Simulation summary

| Formula | Space group | Case | lab value | Method | Remark | Result |
|---|---|---|---|---|---|---|
| Mo4SSe7 | P3m1 | As substituting for Se (site 7 of 7), 1 in 21 | - | PBE+D3(BJ) | - | substitution energy E_sub 1.49 eV |
| Fe3Ru | Pm-3m, cubic | - | - | PBEsol | doubtful | longitudinal wave speed cL in a polycrystal 7.372 km/s; vt (polycrystal) 4.167 km/s; Debye temperature from elastic constants 624.2 K |
| Ti8V2C3N3 | P3m1, trigonal | - | - | PET-OMAD-S (machine-learned potential) | - | formation energy -1.06 eV atom⁻¹ |
| rock-salt strontia | - | - | formation enthalpy = -592 kJ/mol (NaCl type, 298 K) | PBE | doubtful: it includes the strain energy of another functional's geometry | formation energy -2.69 eV atom⁻¹ |
| HfZrTi4N6 | C2/m, monoclinic | neutral titanium vacancy defect (site 1 of 2), calculated in a cell of 24 atoms | - | r2SCAN | - | DOS near EF (about ±0.4 eV) 0.335 states/eV per atom |
| iron tetraboride | - | (010)-oriented film, around 8 angstroms thick, outermost boron swapped out for carbon | - | PBE | doubtful | work function 5.67 eV |
| orthorhombic LaTiO3 | Pnma | (001) surface, 8.3 Å film | - | PBE | - | work function 2.30 eV |
| ZnIn2 | I4/mcm, tetragonal | - | - | PBEsol | - | DOS near EF (about ±0.4 eV) 0.396 states/eV per atom |
| CuAu-ordered In0.5Ga0.5P | - | neutral gallium vacancy defect, 32-atom host supercell, chemical potentials taken from the elemental phases | - | PBE+D3 | doubtful: it includes the strain energy of another functional's geometry | formation enthalpy 4.46 eV |
| SnSe | - | (001) film, about 12 Å thick | - | LDA | - | electron affinity 4.04 eV |
| 4H-PbI2 | P63mc | - | - | PBEsol+D3(BJ) | - | CBM effective mass 0.32 m0 |
| ordered Cd0.5Zn0.5Se | P-4m2, tetragonal | neutral cadmium vacancy defect, calculated in a cell of 32 atoms | - | LDA | doubtful: the moment doesn't fit the electron count, so bands are partly filled on this k-mesh | net spin magnetization integrated over the cell 0.712 μB; maximum site-projected spin moment 0.044 μB |